Calculated properties

* CaHgZn2Te4 [I-42m, tetragonal]: r2SCAN+rVV10 magnetic moment 0.0 μ_B/atom
* Chevrel phase CeMo6S8: r2SCAN+rVV10 (remark: the magnetic order is undecided) magnetic moment 0.0 μ_B/atom
* Sr4GeBr4 [C2/m, monoclinic]: r2SCAN meta-GGA magnetic moment 0.0 μ_B/atom
* SrBrCl [Pnma]: r2SCAN+rVV10 magnetic moment 0.0 μ_B/atom
* Ruddlesden-Popper Sr3Cr2O7 [I4/mmm, tetragonal]: r2SCAN+U (remark: the magnetic order is undecided) magnetic moment 0.0 μ_B/atom
* Rb2Ba6Sb5HO [I4/mcm]: r2SCAN meta-GGA magnetic moment 0.0 μ_B/atom
* CaPb7 [Fm-3m, cubic]: r2SCAN meta-GGA magnetic moment 0.0 μ_B/atom
* CoSeS [P213, cubic]: r2SCAN meta-GGA magnetic moment 0.3 μ_B/atom
* AgCdInS3 [Cc, monoclinic]: r2SCAN+rVV10 magnetic moment 0.0 μ_B/atom
* (BrOF2)(PF6) [Pna21, orthorhombic]: r2SCAN+rVV10 magnetic moment 0.0 μ_B/atom
* CaHgSn [P63mc, hexagonal]: r2SCAN+rVV10 magnetic moment 0.0 μ_B/atom
* Fe3P [I-4, tetragonal]: r2SCAN meta-GGA magnetic moment 1.7 μ_B/atom [measured: saturation moment per atom 1.35 μB]